Computed values

| crystal | space group | system | theory | remark | result |
|---|---|---|---|---|---|
| copper | Fm3̄m | in tension along [100], other stresses relaxed | r2SCAN meta-GGA | past the first instability in r2SCAN | [010] lateral strain at a longitudinal tensile strain of 10% -3.2 %; [010] lateral strain at a longitudinal tensile strain of 12.5% -3.8 %; [010] lateral strain at a longitudinal tensile strain of 15% -4.3 %; [010] lateral strain at a longitudinal tensile strain of 17.5% -4.6 %; [010] lateral strain at a longitudinal tensile strain of 20% -5.0 %; [010] lateral strain at a longitudinal tensile strain of 22.5% -5.3 % |
| a-SiO₂ with an OH site density of 4.1 sites/nm² | - | reaction MoF6 → MoF5* + F* at a full inhibitor layer of trimethoxy(propyl)silane (bound by Si(nPr)(OMe)3 + H* → SiC5H13O2* + CH4O; 2.8 per nm²), 1.45 nm² cell | HSE06-D3(BJ)//r2SCAN+rVV10 | not checked against measurements; includes a rearrangement of the surface; one patch of a glass that a learned potential made; the slab has a lower form | reaction energy to the adsorbed products, relative to the separated reactants 0.01 eV |
| BCl₃ + (CH₃)₂NNH₂ → BCl₂NHN(CH₃)₂ + HCl (gas-phase protonolysis) | - | - | transition-state theory with Eckart tunneling on ωB97M-V//ωB97X-D3(BJ) | this method missed its lab check on rates | log10(k∞/k_coll) at 100 °C -6.9; log10(k∞/k_coll) at 200 °C -6.7; log10(k∞/k_coll) at 300 °C -6.5; log10(k∞/k_coll) at 400 °C -6.3 |
| Hf-doped stepped Ru(101̄5) (one dopant atom on the Ru site 0.8 Å below the surface) | - | - | rev-vdW-DF2 | - | Δz of Hf from the topmost clean-surface atoms (positive outward) -0.41 Å; Hf offset from the lattice site 0.36 Å; nearest Hf–Ru separation 2.69 Å; Bader net atomic charge Q(Hf) 1.36 e; maximal displacement magnitude among host atoms 0.07 Å |
| Y + Tl system (two neutral atoms in free space) | - | lowest electronic state found, relative to the separate atoms | scalar-relativistic CCSD(T) | not checked against measurements; lacks spin-orbit coupling, which matters here; less sure, as one determinant describes the pair poorly | interaction energy at a separation of 2.2 Å 2.249 eV |
| m-phase ZrO₂ (P21/c), Mo dopant at 6.25% of cation sites, compensating cation vacancies at 3.12% of cation sites | - | stress-free, one quasi-random Zr29Mo2O64 cell | r2SCAN+rVV10 | - | mean static dielectric constant at fixed strain 20.8; smallest principal component of the clamped static dielectric tensor 17.7; intermediate principal static dielectric constant at constant strain 22.0; highest principal component of the static clamped-strain permittivity 22.8 |
| Ru solute atom at the Σ3 (111) symmetric tilt grain boundary about [11̄0] in fcc Rh | - | one solute atom per 0.75 nm² | DFT (PBEsol) | only its sign in r2SCAN was checked against measurements | Rice-Wang strengthening energy per solute atom (positive = strengthening, negative = embrittling), solute left at its as-cleaved site 0.30 eV |
| the aqueous equilibrium [VO2(OH)2]⁻ + H3PO4 ⇌ [VO2(H2PO4)(OH)]⁻ + H2O | - | ligand, in any protonation state: phosphate | PBE0-D3(BJ)/SMD//B3LYP-D4 with 12 explicit outer waters | not checked against measurements, and ωB97M-V/SMD's mean absolute error on binding constants is 1.8 log units | common logarithm of the reaction equilibrium constant at 25 °C 2.7 |
| gas-phase reaction Ge(nBu)Cl3 → GeCl3 + nBu | - | - | a collision-limit estimate on ωB97M(2)//PBE0-D3(BJ) | not checked against measurements | log10 of an upper bound on the high-pressure rate constant in s⁻¹ at 200 °C -16.4; log10 of an upper bound on the high-pressure rate constant in s⁻¹ at 300 °C -10.0; log10 of an upper bound on the high-pressure rate constant in s⁻¹ at 400 °C -5.5 |
| dissociative electron attachment to gas-phase SiF₂I yielding F⁻ and SiFI | - | - | CCSD(T)//ωB97X-D3(BJ) | not checked against measurements | Eth (thermochemical, 0 K) 1.32 eV |
| amorphous oxide of Ga and Zn in the atomic ratio 5:1 | - | O vacancy (charge +1; the missing O was bonded to 3 Ga; nearest metals Ga at 1.7 Å, Ga at 1.9 Å, Ga at 2.1 Å, Ga at 2.8 Å and Zn at 3.1 Å) | LAK on r2SCAN geometries | not checked against measurements; a learned potential made the glass; this form is never the stable one in HSE06 | RMS field spread σB of the whole In, Ga and H EPR hyperfine pattern about its center of gravity 75.2 mT; rms width of the whole ESR spectrum from In, Ga and H hyperfine coupling with the dominant nucleus omitted 9.2 mT; spin participation ratio (as a fraction of a cell of about 170 atoms) 0.042 |
| bare a-InGaZnO₄ | - | surface In atom (bonded to 4 O, and to F of the adsorbate; 1.2 Å below the adsorbate-free surface's top heavy atom) beside intact adsorbed SiF4, coverage 0.86 per nm² | HSE06 ΔSCF on r2SCAN+rVV10 geometries | its lab check passed, but had no case like this; one small patch, and a learned potential made the glass | In 3d5/2 binding energy shift relative to the substrate peak 0.50 eV |
| transition state of the gas-phase protolysis Ru(C2H5)Cp(CO)2 + CH3OH → Ru(C2H5)(CH3O)(CO)2 + CpH | - | singlet path | ωB97X-D3(BJ) | - | interatomic distance R(H-C) of the incipient bond 1.33 Å; Mayer bond order of the forming H-C bond 0.55 |
| the gas-phase reaction [GaH2F]2 → 2 GaH2F | - | - | a collision-limit estimate on ωB97M(2)//PBE0-D3(BJ) | not checked against measurements | log10 of an upper bound on the high-pressure rate constant in s⁻¹ at 200 °C 0.7; log10 of an upper bound on the high-pressure rate constant in s⁻¹ at 300 °C 3.7; log10 of an upper bound on the high-pressure rate constant in s⁻¹ at 400 °C 5.8 |
| gas-phase reaction ZrCp(NMe2)3 + HF → ZrCpF(NMe2)2 + HNMe2 | - | - | CCSD(T)//PBE0-D3(BJ) | not checked against measurements | ΔH_298K for the reaction -109.2 kJ/mol |
| monoclinic (P21/c) Hf0.5Zr0.5O2 with Y on 6.25% of the cation sites and F on 3.12% of the anion sites | - | stress-free, one quasi-random Hf15Zr15Y2O62F2 cell | r2SCAN+rVV10 | not checked against measurements | minimum pseudocubic lattice parameter 5.140 Å; intermediate pseudocubic lattice parameter 5.218 Å; longest pseudocubic lattice constant 5.298 Å |
| FE o-phase ZrO₂ (Pca2_1) containing substitutional Al (12.5% of cations, filling adjacent bc cation planes in turn) and compensating O vacancies (3.12% of O sites) | - | stress-free, Zr28Al4O62 cell, single domain, axis 1 the long one and 3 along the polarization as counted from fluorite | r2SCAN+rVV10 | the polar phase is strongly distorted | e33^clamped-ion 0.45 C m⁻²; internal-strain term of e33 -1.97 C m⁻²; clamped-ion elastic constant C33 439 GPa |
| a free-standing (110) film of 6 cation layers cut from tetragonal (P42/nmc) HfO2 | - | indexed on a 3.6 × 3.6 × 5.2 Å cell, with 1 × (O replaced by 2 F) on each face per 26 Å² cell | r2SCAN+rVV10 | not checked against measurements; it may have no barrier to the lower form; only metastable | interlayer spacing between cation layers 1 and 2 (numbered from the surface with the higher vacuum level) 2.581 Å; interlayer spacing between cation layers 2 and 3 (numbered from the surface with the higher vacuum level) 2.523 Å; interlayer spacing between cation layers 3 and 4 (numbered from the surface with the higher vacuum level) 2.533 Å; interlayer spacing between cation layers 4 and 5 (numbered from the surface with the higher vacuum level) 2.513 Å; interlayer spacing between cation layers 5 and 6 (numbered from the surface with the higher vacuum level) 2.588 Å |
| clean m-ZrO₂(1̄11) | - | F atom (bonded to 2 Zr of the surface) of reacted XeF2 (split into Xe (on Zr) and 2 × F (on Zr)), coverage 0.75 per nm² | r2SCAN+rVV10 | other products may be lower | closest F–Zr contact distance to the surface 2.02 Å; d_max(F–Zr_surf) 2.40 Å; vertical position with respect to the top non-H surface atom prior to adsorption 0.2 Å |
| Ta + Au system (two neutral atoms in free space) | - | lowest electronic state found, relative to the separate atoms | scalar-relativistic r2SCAN | not checked against measurements | interaction energy at a separation of 1 Å 304.0 eV |
| amorphous oxide of Ga and Zn in the atomic ratio 2:1 | - | O vacancy (charge +1; the missing O was bonded to 3 Ga; nearest metals Ga at 1.5 Å, Ga at 2.0 Å, Ga at 2.9 Å, Zn at 3.4 Å and Ga at 3.5 Å) | HSE06 on r2SCAN geometries | not checked against measurements; a learned potential made the glass; this form is never the stable one in HSE06 | RMS field spread σB of the whole In, Ga and H EPR hyperfine pattern about its center of gravity 59.1 mT; rms width of the whole ESR spectrum from In, Ga and H hyperfine coupling with the dominant nucleus omitted 38.5 mT; spin participation ratio (as a fraction of a cell of about 170 atoms) 0.042 |
| AuCu3-type LuGa₃ | - | averaged over orientations, single crystal with fully diffuse surfaces | RPBE + a Boltzmann size-effect model | not checked against measurements; its bulk resistivity comes from a calculation that missed its lab check | electrical resistivity at T = 295 K for a square cross-section interconnect line with 5 nm width 33.0 uOhm cm; electrical resistivity at T = 295 K for a square cross-section interconnect line with 10 nm width 23.4 uOhm cm; electrical resistivity at T = 295 K for a square cross-section interconnect line with 20 nm width 18.6 uOhm cm; electrical resistivity at T = 295 K for a square cross-section interconnect line with 50 nm width 15.8 uOhm cm |
| amorphous oxide of In and Zn in the atomic ratio 5:1 | - | O atom (bonded to 2 In and 2 Zn at 1.98 to 2.30 Å), defect-free, quenched sample 2 | HSE06 on r2SCAN geometries | such values missed their lab check; a learned potential made the glass | C_Q(¹⁷O) -2.61 MHz |
| a single Cu adatom on Mo(110) with Sn in a quarter of its top layer | - | - | RPBE | not checked against measurements; the added element's arrangement is assumed | lowest hopping diffusion barrier 0.563 eV |
| otherwise H-covered Si(001)-2×1 with unrebonded SB steps | - | reaction SiH2Cl2(g) → SiHCl2* + H* (dissociative adsorption) at two neighbouring atoms of a step's edge (bare Si and bare Si), 4.73 nm² cell | r2SCAN+rVV10 | this method missed its lab check on barriers; a spin crossing wasn't calculated | activation energy from the adsorbed state 0.31 eV; ETS − E(separated reactants) -0.05 eV; energy barrier of the reverse step 2.34 eV; maximum uphill energy along the reaction pathway, from any state to any later one 0.31 eV |
| nickel monosilicide | Pnma | randomly distributed substitutional Ni on Si sites, 6.2 per 100 lattice sites, or 12% of the Si sites, atoms at rest, averaged over directions | PBEsol + Kubo-Greenwood | not checked against measurements; many defects may have changed form on relaxing; a cell changed shape, which a film might not allow; not fully relaxed | residual resistivity ρ0 89.4 uOhm cm; residual electrical resistivity normalized by defect concentration 14 μΩ cm per % of sites |
| reaction Ni(iPr-amd)2* → Ni(CH3CH(CH2)NC(CH3)NCH(CH3)CH3)(iPr-amd)* + H* on Al/Ni-terminated NiAl(110) precovered with 21.9 Ni per nm² | - | 1.64 nm² cell, iPr-amd: N,N'-diisopropylacetamidinate | RPBE//rev-vdW-DF2 | the barrier may be far too high, as the path may not begin at the reactant's lowest pose; the clean surface was searched harder than the layer; it binds differently on the clean surface | ΔETS relative to the clean surface (gas-phase reference for both) -1.44 eV |
| 1T-iridium ditelluride | - | r2SCAN structure | r2SCAN + SOC + Boltzmann transport with a constant mean free path | the same calculation in r2SCAN missed its lab check; without dispersion, so weakly bound layers or chains may lie too far apart; the mean Hall coefficient's sign depends on the scattering that is assumed | ordinary low-field Hall coefficient RH for B ∥ a at 295 K (negative for electrons) 2.34 ×10⁻¹⁰ m³/C; RH (ordinary, B → 0, B ∥ c, T = 295 K, negative if electron-like) 4.26 ×10⁻¹⁰ m³/C; ordinary RH at 295 K (low-field limit, directional average, negative if electron-like) 2.98 ×10⁻¹⁰ m³/C |
| the gas-phase reaction ZnHCl → Zn + HCl | - | - | transition-state theory on PBE0-D3(BJ) | not checked against measurements | log10(k∞/s⁻¹) at 200 °C -16.1; log10(k∞/s⁻¹) at 300 °C -10.8; log10(k∞/s⁻¹) at 400 °C -7.0 |
| InP(100)-(2×2), ending in P dimers with one H each | - | band of the P-H stretch of PH bonded to two In and P (4 modes per cell), 1.4 nm² cell | r2SCAN+rVV10 | not checked against measurements | IR intensity per cell with the field normal to the surface 15 km/mol |
| tetragonal P42/nmc ZrO₂ with La substituting 6.25% of the cation sites and charge-compensating vacancies on 1.56% of the O sites | - | clamped to the polar phase's (111) plane at 0% biaxial strain, in its own lowest orientation, one quasi-random Zr30La2O63 cell | DFT (PBEsol) | the same calculation in r2SCAN+rVV10 missed its lab check | mean static dielectric constant at fixed strain 48.3; strain-clamped static relative permittivity normal to the film, c axis at about 55° to the normal 47.2; smallest principal component of the clamped static dielectric tensor 22.6; intermediate principal static dielectric constant at constant strain 57.9; highest principal component of the static clamped-strain permittivity 64.5 |
| a-InGaZnO (In:Ga:Zn = 10:1:1) | - | O atom (bonded to 4 In; 3.84 Å from the defect) at interstitial H (charge +1; as a hydroxyl; nearest metals In at 2.5 Å, In at 2.6 Å, In at 2.6 Å, In at 2.9 Å and In at 3.1 Å) | LAK on r2SCAN geometries | such values missed their lab check; a learned potential made the glass; the sign means little, as η is near 1 | C_Q(¹⁷O) 2.16 MHz |